Calculations on a Ga atom (neighbours O at 1.84, 1.86, 1.90 and 1.92 Å; nearest metal In at 3.04 Å; 5.0 Å from the defect) at an O vacancy (charge +1; the missing O was bonded to 1 In, 1 Ga and 1 Zn; nearest metals In at 2.3 Å, Zn at 2.3 Å, Ga at 2.6 Å, Zn at 3.2 Å and Zn at 3.4 Å) in amorphous InGaZnO4 with a low mass density of 5.53 g cm⁻³ with DFT (r2SCAN) (remark: not checked against measurements; a learned potential made the glass; it may ionize in a larger cell; this method's Ga and In couplings were 30 to 70% too small in two measured radicals; the isotropic part lacks core polarization) yield an isotropic ⁶⁹Ga hyperfine interaction A_iso of 78.0 MHz, a ⁶⁹Ga hyperfine tensor principal component with the smallest absolute value of 76.2 MHz, a ⁶⁹Ga HFC tensor principal value of intermediate magnitude of 76.5 MHz and a gallium-69 principal hyperfine parameter A of largest magnitude of 81.2 MHz.
With LAK on r2SCAN geometries, we obtain for a Ga atom (neighbours O at 1.87, 1.90, 1.92, 1.93 and 2.25 Å; nearest metal Ga at 3.01 Å; 3.04 Å from the defect) at interstitial H (charge 0; as H on metal; nearest metals Ga at 1.8 Å, Ga at 2.5 Å, Ga at 2.5 Å, Ga at 2.8 Å and Ga at 3.0 Å) in amorphous Ga2O3 (remark: a learned potential made the glass; the isotropic part lacks core polarization; this form is never the stable one in HSE06) an isotropic ⁶⁹Ga hyperfine interaction A_iso of -14.2 MHz, a ⁶⁹Ga hyperfine tensor principal component with the smallest absolute value of -13.5 MHz, a ⁶⁹Ga HFC tensor principal value of intermediate magnitude of -14.3 MHz and a gallium-69 principal hyperfine parameter A of largest magnitude of -14.7 MHz.